According to ωB97M-V/SMD//B3LYP-D4, the second transition state of Ga-P bond breaking during aqueous etching of GaP with HCl (modeled by the Ga(OH)2(H2O)-PH2 cluster) (3 further explicit waters, etchant at 1 mol/L, its parts already together, a path on which the metal first binds the new group; at this point: 3 H transfers) has a Ga-P WBO (bond to leaving group) of 0.75, an intrinsic atomic orbital (IAO) charge on the Ga center of 1.02 e and an IAO charge on the leaving P of 0.02 e. At the ωB97M-V/SMD//B3LYP-D4 level, the third transition state (TS3) in the mechanism by which HF breaks the Ga–P bond of Ga(OH)2(H2O)-PH2 (a cluster representing GaP) in water (6 further explicit waters, etchant at 1 mol/L, a path on which the metal first binds the new group; at this point: Ga-P breaks) shows a Ga-P WBO (bond to leaving group) of 0.27, an intrinsic atomic orbital (IAO) charge on the Ga center of 1.31 e and an IAO charge on the leaving P of 0.15 e.